Task: estimate the Boltzmann equation in the hybrid HSE06 result for scheelite CaO4W.
Answer: proportion of κ_lat carried by interband phonon tunnelling at 300 K in HSE06 14.64 %, κ_L,max/κ_L,min at 300 K (HSE06, BTE) 1.05, smallest principal value of the HSE06 BTE lattice thermal conductivity tensor at 300 K 2.30 W/(m·K), average frequency-normalised phonon broadening at 300 K at the HSE06 level 3.2 % and direction-averaged lattice thermal conductivity κ_lat at 300 K from the HSE06 phonon BTE 2.37 W/(m·K)
Experimentally, it has a thermal conductivity of 4.6 W/(m K) (single crystal).

Task: estimate the Boltzmann equation in the hybrid HSE06 result for alpha-CuI2O6.
Answer: proportion of κ_lat carried by interband phonon tunnelling at 300 K in HSE06 24.7 % and average frequency-normalised phonon broadening at 300 K at the HSE06 level 3.8 %

Task: estimate the Boltzmann equation in the hybrid HSE06 result for chalcopyrite GeMgP2.
Answer: proportion of κ_lat carried by interband phonon tunnelling at 300 K in HSE06 0.88 %, κ_L,max/κ_L,min at 300 K (HSE06, BTE) 1.14, smallest principal value of the HSE06 BTE lattice thermal conductivity tensor at 300 K 23.18 W/(m·K), average frequency-normalised phonon broadening at 300 K at the HSE06 level 0.7 % and direction-averaged lattice thermal conductivity κ_lat at 300 K from the HSE06 phonon BTE 24.23 W/(m·K)

Task: estimate the Boltzmann equation in the hybrid HSE06 result for monoclinic IrSb2 (P21/c).
Answer: proportion of κ_lat carried by interband phonon tunnelling at 300 K in HSE06 0.33 %, κ_L,max/κ_L,min at 300 K (HSE06, BTE) 1.24, smallest principal value of the HSE06 BTE lattice thermal conductivity tensor at 300 K 19.17 W/(m·K), average frequency-normalised phonon broadening at 300 K at the HSE06 level 0.2 % and direction-averaged lattice thermal conductivity κ_lat at 300 K from the HSE06 phonon BTE 21.93 W/(m·K)